First-principles data

Task: estimate the DFT-LDA result for Ti2TaAl3 [Cmmm] (-1.2% uniaxial strain along [100]).
Answer: near-Fermi-level density of states (DOS, window half-width ≈ 0.2 eV) 0.690 states/eV per atom